Simulation summary

When tetragonal ZrHfSr2O6 (No. 123) (10 GPa) is calculated with GGA-PBEsol, the a-axis lattice constant is 4.043 Å, the cell length c is 8.088 Å, the density is 6.794 g/cm^3, the mean nearest-neighbor separation is 2.184 Å, the minimum first-shell coordination distance d_min of Hf is 2.010 Å and the maximum first-shell bond length around hafnium is 2.022 Å.

We ran GGA-PBEsol on hexagonal PbCuLa (No. 194) and found that its a-axis lattice constant is 4.622 Å, its cell length c is 8.032 Å, its density is 9.156 g/cm^3 and its mean nearest-neighbor separation is 2.892 Å.

When MgCdSn2Se4 (Cmmm) (-0.8% uniaxial strain along [001]) is calculated with GGA-PBE, the a-axis lattice constant is 8.331 Å, the length of lattice vector b is 11.72 Å, the cell length c is 4.112 Å, the density is 5.707 g/cm^3, the mean nearest-neighbor separation is 2.897 Å and the minimum first-shell coordination distance d_min of Mg is 2.864 Å.

When orthorhombic W2O3S3 (No. 35) (-1% axial strain in the [010] direction) is calculated with PBE+D3(BJ), the a-axis lattice constant is 7.148 Å, the length of lattice vector b is 8.992 Å, the cell length c is 5.677 Å, the density is 4.659 g/cm^3, the mean nearest-neighbor separation is 1.984 Å and the minimum first-shell coordination distance d_min of W is 1.711 Å.

We ran GGA-PBE on TiNiSi4 (R-3m) and found that its a-axis lattice constant is 3.672 Å, its cell length c is 22.91 Å, its density is 4.076 g/cm^3 and its mean nearest-neighbor separation is 2.378 Å.

We ran GGA-PBE on Co3PtGeSi3 (R3) and found that its a-axis lattice constant is 6.462 Å, its cell length c is 8.094 Å, its density is 8.998 g/cm^3, its mean nearest-neighbor separation is 2.382 Å, its minimum first-shell coordination distance d_min of Co is 2.367 Å and its maximum first-shell bond length around cobalt is 2.868 Å.

When ZnCrF5 (C2/c) is calculated with PBE+U, the a-axis lattice constant is 8.413 Å, the length of lattice vector b is 6.544 Å, the cell length c is 7.608 Å and the angle between the a and c axes of the conventional cell is 116.5 degrees.

When orthorhombic SnPt2Si (No. 31) is calculated with r²SCAN, the a-axis lattice constant is 3.601 Å, the length of lattice vector b is 6.288 Å, the cell length c is 6.111 Å, the density is 12.89 g/cm^3 and the mean nearest-neighbor separation is 2.538 Å.

We ran r²SCAN on monoclinic GeSi3C3Sn (No. 8) (ε_biax = +2.25% in the (001) plane) and found that its a-axis lattice constant is 13.02 Å, its length of lattice vector b is 3.431 Å, its cell length c is 5.908 Å, its density is 4.458 g/cm^3, its mean nearest-neighbor separation is 1.990 Å and its minimum first-shell coordination distance d_min of Si is 1.887 Å.

Measurements on PdFe (P4/mmm) find a = 2.73, c = 3.73 Å (L1_0, small primitive tetragonal cell). When L10 PdFe is calculated with GGA-PBEsol, the a-axis lattice constant is 2.670 Å, the cell length c is 3.720 Å, the density is 10.16 g/cm^3 and the mean nearest-neighbor separation is 2.650 Å.

When monoclinic MoSnS4 (No. 11) (ε_biax = -0.5% in the (001) plane) is calculated with PBE+D3(BJ), the a-axis lattice constant is 5.992 Å, the length of lattice vector b is 3.419 Å, the cell length c is 11.70 Å, the density is 4.809 g/cm^3, the mean nearest-neighbor separation is 2.476 Å and the minimum first-shell coordination distance d_min of Mo is 2.401 Å.

When InGaMgO4 (R3m) is calculated with GGA-PBEsol, the a-axis lattice constant is 3.345 Å, the cell length c is 25.30 Å, the density is 5.542 g/cm^3, the mean nearest-neighbor separation is 1.988 Å, the minimum first-shell coordination distance d_min of Ga is 1.928 Å and the maximum first-shell bond length around gallium is 1.958 Å.

We ran GGA-PBE on monoclinic Hf5C2N3 (No. 12) (ε_biax = -4.5% in the (001) plane) and found that its a-axis lattice constant is 10.27 Å, its length of lattice vector b is 3.096 Å, its cell length c is 8.078 Å, its density is 14.13 g/cm^3, its mean nearest-neighbor separation is 2.207 Å and its minimum first-shell coordination distance d_min of C is 2.203 Å.

When rhombohedral Ta2LiKO6 (No. 146) (ε_biax = +1.5% in the (0001) plane) is calculated with GGA-PBEsol, the a-axis lattice constant is 5.625 Å, the cell length c is 13.83 Å, the density is 6.623 g/cm^3, the mean nearest-neighbor separation is 2.023 Å, the minimum first-shell coordination distance d_min of O is 1.912 Å and the out-of-plane strain ε_⊥ for the (0001) orientation is -0.414 %.

We ran r²SCAN on hexagonal AlGaSc2O6 (No. 187) (-0.75% axial strain in the [1-100] direction) and found that its a-axis lattice constant is 3.238 Å, its cell length c is 11.66 Å, its density is 4.409 g/cm^3, its mean nearest-neighbor separation is 1.935 Å, its minimum first-shell coordination distance d_min of O is 1.856 Å and its maximum first-shell bond length around oxygen is 2.132 Å.

We ran DFT-LDA on Li2ScTa (Pmm2) and found that its a-axis lattice constant is 2.717 Å, its length of lattice vector b is 5.229 Å, its cell length c is 5.008 Å, its density is 5.595 g/cm^3, its mean nearest-neighbor separation is 2.705 Å and its minimum first-shell coordination distance d_min of Ta is 2.717 Å.